DFT results

Crystal  Symmetry  Functional  Magnetic moment [μB per atom]
Na2CdSnS4  Pmn21  r2SCAN meta-GGA  0.00
orthorhombic Y3PdGe3  Imm2  r2SCAN meta-GGA  0.00
hexagonal ZrNbGa  P63/mmc  r2SCAN meta-GGA  0.00
HgAu2GeTe3S  Cm  r²SCAN+rVV10  0.00